Simulation summary

Within DD-PBE0, interstitial H$_2$ in amorphous In-Ga-O (In:Ga = 2:1) (E$_F$ = E$_C$, H$_2$ gas reference) (remark: a learned potential made the glass; not checked against measurements) is found to have a standard deviation of the formation energy of intact H$_2$ over void-adjacent sites in charge state 0 of 0.12 eV. Within DFT-r2SCAN, an interstitial water molecule (undissociated or as an OH pair) in a-InGaZnO$_4$ (Fermi level at the conduction band minimum, against water vapour) (remark: a learned potential made the glass; not checked against measurements, and a related check on crystals missed; without dispersion) is found to have a standard deviation over sites beside voids of the formation energy (charge 0, as two hydroxyls) of 0.28 eV and a standard deviation over sites beside voids of the formation energy (charge 0, as a whole molecule) of 0.20 eV. interstitial N$_2$ in amorphous In-Zn-O (In:Zn = 1:3) (E$_F$ = E$_C$, N$_2$ gas reference) was studied in HISS (remark: a learned potential made the glass; not checked against measurements; without dispersion), where its standard deviation of the defect formation energy over void-adjacent sites (q = 0) equals 0.46 eV. Within DD-PBE0, interstitial H$_2$ in amorphous In-Ga-O (In:Ga = 1:5) (E$_F$ = E$_C$, H$_2$ gas reference) (remark: a learned potential made the glass; not checked against measurements) is found to have a standard deviation of the formation energy of intact H$_2$ over void-adjacent sites in charge state 0 of 0.07 eV. Within HSE06 (relaxed in HSE06), an interstitial O$_2$ in amorphous InGaZnO_x (In:Ga:Zn = 3:1:1) (E$_F$ = E$_C$, O$_2$ gas reference) (remark: a learned potential made the glass; not checked against measurements, and a related check on crystals missed; without dispersion) is found to have a standard deviation of the defect formation energy over void-adjacent sites (q = 0) of 0.31 eV, a standard deviation of the defect formation energy over void-adjacent sites (q = -1) of 0.35 eV and a standard deviation of the defect formation energy over void-adjacent sites (q = -2) of 0.32 eV. an interstitial H$_2$ in amorphous InGaZnO_x (In:Ga:Zn = 4:2:3) (E$_F$ = E$_C$, H$_2$ gas reference) was studied in HISS (remark: a learned potential made the glass; not checked against measurements), where its standard deviation of the formation energy of intact H$_2$ over void-adjacent sites in charge state 0 equals 0.08 eV. an interstitial H2 molecule in amorphous In-Zn oxide (In:Zn = 1:5) (Fermi level at the conduction band minimum, against H2 gas) was studied in DFT-r2SCAN (remark: a learned potential made the glass; not checked against measurements), where its standard deviation of the formation energy of intact H$_2$ over void-adjacent sites in charge state 0 equals 0.07 eV. one added water molecule (whole or as two hydroxyls) in amorphous In-Zn oxide (In:Zn = 5:1) (Fermi level at the conduction band minimum, against water vapour) was studied in DFT-HSE06 (remark: a learned potential made the glass; not checked against measurements, and a related check on crystals missed; without dispersion), where its standard deviation over sites beside voids of the formation energy (charge 0, as two hydroxyls) equals 0.29 eV and its standard deviation over sites beside voids of the formation energy (charge 0, as a whole molecule) equals 0.43 eV. Within HSE06 (relaxed in HSE06), an interstitial N2 molecule in amorphous In-Ga-Zn oxide (In:Ga:Zn = 5:1:6) (Fermi level at the conduction band minimum, against N2 gas) (remark: a learned potential made the glass; not checked against measurements; without dispersion) is found to have a standard deviation of the defect formation energy over void-adjacent sites (q = 0) of 0.30 eV. an interstitial H2 molecule in amorphous In-Ga-Zn oxide (In:Ga:Zn = 1:1:4) (Fermi level at the conduction band minimum, against H2 gas) was studied in HSE06 (relaxed in HSE06) (remark: a learned potential made the glass; not checked against measurements), where its standard deviation of the formation energy of intact H$_2$ over void-adjacent sites in charge state 0 equals 0.14 eV. Within HSE06 (relaxed in HSE06), amorphous In$_2$O$_3$ containing one interstitial N$_2$ molecule (E$_F$ = E$_C$, N$_2$ gas reference) (remark: a learned potential made the glass; not checked against measurements; without dispersion) is found to have a standard deviation of the defect formation energy over void-adjacent sites (q = 0) of 0.26 eV. an interstitial H$_2$ in amorphous InGaZnO_x (In:Ga:Zn = 3:1:2) (E$_F$ = E$_C$, H$_2$ gas reference) was studied in DFT-HSE06 (remark: a learned potential made the glass; not checked against measurements), where its standard deviation of the formation energy of intact H$_2$ over void-adjacent sites in charge state 0 equals 0.17 eV. Within HISS, an interstitial O$_2$ in amorphous InGaZnO_x (In:Ga:Zn = 2:1:2) (E$_F$ = E$_C$, O$_2$ gas reference) (remark: a learned potential made the glass; not checked against measurements, and a related check on crystals missed; without dispersion) is found to have a standard deviation of the defect formation energy over void-adjacent sites (q = 0) of 0.42 eV, a standard deviation of the defect formation energy over void-adjacent sites (q = -1) of 0.37 eV and a standard deviation of the defect formation energy over void-adjacent sites (q = -2) of 0.35 eV. Within DFT-r2SCAN, an interstitial O$_2$ in amorphous InGaZnO_x (In:Ga:Zn = 1:1:2) (E$_F$ = E$_C$, O$_2$ gas reference) (remark: a learned potential made the glass; not checked against measurements, and a related check on crystals missed; without dispersion) is found to have a standard deviation of the defect formation energy over void-adjacent sites (q = 0) of 0.42 eV, a standard deviation of the defect formation energy over void-adjacent sites (q = -1) of 0.50 eV and a standard deviation of the defect formation energy over void-adjacent sites (q = -2) of 0.62 eV. interstitial H$_2$ in amorphous Ga-Zn-O (Ga:Zn = 1:2) (E$_F$ = E$_C$, H$_2$ gas reference) was studied in DFT-HSE06 (remark: a learned potential made the glass; not checked against measurements), where its standard deviation of the formation energy of intact H$_2$ over void-adjacent sites in charge state 0 equals 0.08 eV.